formula; symmetry; system; method; remark; result
beta-trigermanium tetranitride; P63/m, No. 176; H interstitial; r2SCAN with HSE06 band edges; -; "E(1+/1-) - E_VBM 3.17 eV; E_CBM - E(1+/1-) 0.53 eV"
orthorhombic holmium ferrite; Pnma, No. 62; (001)-oriented surface, top layer O, then 2 O and Ho, from the bulk band edges; HSE06; 4f levels left out; ionization potential (IP) 6.06 eV
orthorhombic ZnFeAlO4; Imma, No. 74; (001)-oriented surface, top layer a half-occupied layer of Al2O4, then Zn; r2SCAN+U; -; "filled surface-state level above Ev 0.76 eV; directionally averaged tensile surface stress 1.9 N/m"
Rb2Cu2TiS4; P42/mcm; Ba on Rb's site; r2SCAN with HSE06 band edges; further charges may be stable; "unpaired electron number in the q = +1 state 0.00; unpaired electron number in the q = 0 state 1"